With PBEsol, we obtain for monoclinic Sn₂Ge₃SiN₈ (space group Cm, monoclinic) (-2.4% uniaxial strain along [001]) a longest distance from N to its first shell of neighbours of 2.132 Å and a mean transverse strain of 0.557 %.
Calculations on monoclinic Si₅GeN₈ (space group Cc, monoclinic) (+1% biaxial strain in the (001) plane) with r2SCAN yield a longest distance from N to its first shell of neighbours of 1.851 Å and a strain normal to the (001) plane of -0.535 %.
Calculations on YScAl2N4 (space group P2/m) (-1% biaxial strain in the (001) plane) with LDA yield a longest distance from N to its first shell of neighbours of 2.273 Å and a strain normal to the (001) plane of 0.439 %.
Calculations on orthorhombic Ta₃CN₂ (space group Amm2, orthorhombic) (+1.5% biaxial strain in the (010) plane) with PBEsol yield a longest distance from N to its first shell of neighbours of 2.194 Å and a strain normal to the (010) plane of -1.011 %.
With r2SCAN, we obtain for monoclinic ZrTi₅N₆ (space group C2/m, monoclinic) (-1% biaxial strain in the (001) plane) a longest distance from N to its first shell of neighbours of 2.200 Å and a strain normal to the (001) plane of 0.716 %.
With PBE+D3(BJ), we obtain for orthorhombic B₈N₆PAs (space group Pmm2, orthorhombic) (at 1.5 GPa) a longest distance from N to its first shell of neighbours of 1.597 Å and a change in volume of -4.151 %.
With r2SCAN, we obtain for monoclinic TiMoN₂ (space group Cc, monoclinic) (+1.5% biaxial strain in the (100) plane) a longest distance from N to its first shell of neighbours of 2.245 Å and a strain normal to the (100) plane of -1.208 %.
Calculations on monoclinic Ga₇AlN₈ (space group Cm, monoclinic) (-1% uniaxial strain along [010]) with PBE yield a longest distance from N to its first shell of neighbours of 1.979 Å and a mean transverse strain of 0.231 %.
Calculations on orthorhombic SnGe₂N₄ (space group Imma, orthorhombic) with PBEsol yield a longest distance from N to its first shell of neighbours of 2.142 Å.
With PBEsol, we obtain for monoclinic Ti₄CN₃ (space group C2/m, monoclinic) (-1.2% biaxial strain in the (001) plane) a longest distance from N to its first shell of neighbours of 2.132 Å and a strain normal to the (001) plane of 0.657 %.
Calculations on monoclinic Ti₆CN₅ (space group C2/m, monoclinic) (+2% biaxial strain in the (100) plane) with r2SCAN yield a longest distance from N to its first shell of neighbours of 2.206 Å and a strain normal to the (100) plane of -1.151 %.
Calculations on Ti2Mo2CN (space group Imm2) (+1.6% biaxial strain in the (100) plane) with PBEsol yield a longest distance from N to its first shell of neighbours of 2.136 Å and a strain normal to the (100) plane of -0.863 %.